DFT results

When Sr3Sn2O7 (space group Cmcm) is calculated with r2SCAN meta-GGA, the tin 5s occupation number per atom is 0.6, the mean energy of the filled tin 5s states measured from the valence band edge is -6.32 eV, the tin 5p occupation number per atom is 0.9, the mean energy of the filled tin 5p states measured from the valence band edge is -3.49 eV, the oxygen 2p occupation number per atom is 5.2 and the mean energy of the filled oxygen 2p states measured from the valence band edge is -1.49 eV.

When Sc4Zn3Si (space group R-3m) is calculated with r2SCAN meta-GGA, the scandium 3d occupation number per atom is 2.1, the occupied Sc 3d band centre relative to EF is -1.77 eV, the zinc 3d occupation number per atom is 9.9, the occupied Zn 3d band centre relative to EF is -7.41 eV, the silicon 3p occupation number per atom is 3.5 and the occupied Si 3p band centre relative to EF is -2.88 eV.

When V12Ga3As (space group Pmmm, #47) is calculated with r2SCAN meta-GGA, the vanadium 3d occupation number per atom is 4.0, the occupied V 3d band centre relative to EF is -1.50 eV, the gallium 4s occupation number per atom is 1.2, the occupied Ga 4s band centre relative to EF is -7.32 eV, the gallium 4p occupation number per atom is 2.8 and the occupied Ga 4p band centre relative to EF is -2.81 eV.

We ran r2SCAN meta-GGA on ScRh4Ge6 (space group I-42m, #121) and found that its germanium 4p occupation number per atom is 2.6 and its occupied Ge 4p band centre relative to EF is -4.01 eV.

When Cu9Au2Ge (space group P4/mmm, #123) is calculated with r2SCAN meta-GGA, the germanium 4p occupation number per atom is 3.4 and the occupied Ge 4p band centre relative to EF is -4.35 eV.

We ran r2SCAN meta-GGA on CaLaCu2 (space group Amm2, #38) and found that its lanthanum 5d occupation number per atom is 2.6, its occupied La 5d band centre relative to EF is -1.73 eV, its lanthanum 4f occupation number per atom is 0.1, its occupied La 4f band centre relative to EF is -1.61 eV, its copper 3d occupation number per atom is 9.8 and its occupied Cu 3d band centre relative to EF is -3.14 eV.

When AlTiTaO6 (space group P-31c, #163) is calculated with r2SCAN meta-GGA, the oxygen 2p occupation number per atom is 5.0 and the mean energy of the filled oxygen 2p states measured from the valence band edge is -2.70 eV.

When UAsP (space group P4/nmm) is calculated with r2SCAN meta-GGA, the phosphorus 3p occupation number per atom is 3.4 and the occupied P 3p band centre relative to EF is -2.50 eV.

When CaPdAg2 (space group Cmcm, #63) is calculated with r2SCAN meta-GGA, the palladium 4d occupation number per atom is 9.7, the occupied Pd 4d band centre relative to EF is -2.54 eV, the silver 4d occupation number per atom is 9.9 and the occupied Ag 4d band centre relative to EF is -4.78 eV.

We ran r2SCAN meta-GGA on LiTcO4 (lithium pertechnetate) (space group P-1, #2) and found that its technetium 4d occupation number per atom is 4.2, its mean energy of the filled technetium 4d states measured from the valence band edge is -4.12 eV, its oxygen 2p occupation number per atom is 4.7 and its mean energy of the filled oxygen 2p states measured from the valence band edge is -1.74 eV.

We ran r2SCAN meta-GGA on HfZrPt4Al2 (space group P-6m2, #187) and found that its aluminum 3p occupation number per atom is 2.4 and its occupied Al 3p band centre relative to EF is -3.56 eV.

We ran r2SCAN meta-GGA on ZnInAlS4 (space group I-4, #82) and found that its sulfur 3p occupation number per atom is 4.8 and its mean energy of the filled sulfur 3p states measured from the valence band edge is -2.09 eV.

When Ba2RhAu (space group Amm2, #38) is calculated with r2SCAN meta-GGA, the barium 5p occupation number per atom is 6.0, the occupied Ba 5p band centre relative to EF is -13.68 eV, the rhodium 4d occupation number per atom is 9.0, the occupied Rh 4d band centre relative to EF is -1.07 eV, the gold 5d occupation number per atom is 9.8 and the occupied Au 5d band centre relative to EF is -4.53 eV.

When SrGaAlTe4 (space group P4/nbm, #125) is calculated with r2SCAN+rVV10, the tellurium 5p occupation number per atom is 4.6 and the mean energy of the filled tellurium 5p states measured from the valence band edge is -1.89 eV.

When MgTaRu2 (space group Fm-3m, #225) is calculated with r2SCAN meta-GGA, the tantalum 5d occupation number per atom is 3.8, the occupied Ta 5d band centre relative to EF is -2.67 eV, the ruthenium 4d occupation number per atom is 7.6 and the occupied Ru 4d band centre relative to EF is -2.14 eV.

We ran r2SCAN meta-GGA on RhAuZn (space group P63/mmc) and found that its rhodium 4d occupation number per atom is 8.8, its occupied Rh 4d band centre relative to EF is -1.79 eV, its gold 5d occupation number per atom is 9.7, its occupied Au 5d band centre relative to EF is -4.57 eV, its zinc 3d occupation number per atom is 10 and its occupied Zn 3d band centre relative to EF is -7.08 eV.

When Ba2SrSiO (space group P4/mmm) is calculated with r2SCAN+rVV10, the barium 5p occupation number per atom is 5.9, the occupied Ba 5p band centre relative to EF is -13.96 eV, the silicon 3p occupation number per atom is 4.2, the occupied Si 3p band centre relative to EF is -1.13 eV, the oxygen 2p occupation number per atom is 5.3 and the occupied O 2p band centre relative to EF is -4.26 eV.

When Y8GeAs3Te3 (space group R-3m) is calculated with r2SCAN+rVV10, the yttrium 4d occupation number per atom is 2.0, the germanium 4s occupation number per atom is 1.4, the occupied Ge 4s band centre relative to EF is -8.35 eV, the germanium 4p occupation number per atom is 3.3, the occupied Ge 4p band centre relative to EF is -1.87 eV and the arsenic 4s occupation number per atom is 1.5.

We ran r2SCAN+rVV10 on C7H9ClN4O (space group P-1, #2) and found that its nitrogen 2p occupation number per atom is 3.5, its mean energy of the filled nitrogen 2p states measured from the valence band edge is -5.09 eV, its chlorine 3p occupation number per atom is 5.7 and its mean energy of the filled chlorine 3p states measured from the valence band edge is -0.60 eV.

When YVF6 (space group Fm-3m, #225) is calculated with r2SCAN+U, the yttrium 4d occupation number per atom is 0.9, the mean energy of the filled yttrium 4d states measured from the valence band edge is -5.27 eV, the vanadium 3d occupation number per atom is 2.9, the mean energy of the filled vanadium 3d states measured from the valence band edge is -2.35 eV, the fluorine 2p occupation number per atom is 5.6 and the mean energy of the filled fluorine 2p states measured from the valence band edge is -4.69 eV.

When CaPd2Al5 (space group Immm, #71) is calculated with r2SCAN meta-GGA, the palladium 4d occupation number per atom is 9.4, the occupied Pd 4d band centre relative to EF is -4.23 eV, the aluminum 3p occupation number per atom is 2.3 and the occupied Al 3p band centre relative to EF is -3.35 eV.

We ran r2SCAN meta-GGA on CoRuRh2 (space group Pmmm) and found that its cobalt 3d occupation number per atom is 7.6, its occupied Co 3d band centre relative to EF is -2.71 eV, its ruthenium 4d occupation number per atom is 7.2, its occupied Ru 4d band centre relative to EF is -3.16 eV, its rhodium 4d occupation number per atom is 8.2 and its occupied Rh 4d band centre relative to EF is -3.25 eV.

We ran r2SCAN+U on NaLi2PuCl8 (space group P-1) and found that its plutonium 6d occupation number per atom is 2.4, its plutonium 5f occupation number per atom is 4.8, its mean energy of the filled plutonium 5f states measured from the valence band edge is -2.43 eV, its chlorine 3p occupation number per atom is 5.4 and its mean energy of the filled chlorine 3p states measured from the valence band edge is -1.67 eV.

We ran r2SCAN meta-GGA on K5NpO6 (space group C2/m, #12) and found that its oxygen 2p occupation number per atom is 4.8 and its mean energy of the filled oxygen 2p states measured from the valence band edge is -1.37 eV.